We ran revPBE on a freestanding sheet of rhombohedral ordered TiNCl0.5Br0.5 in No. 160 (2-layer-thick film) (remark: doubtful) and found that its conduction band minimum below the vacuum level is 5.05 eV.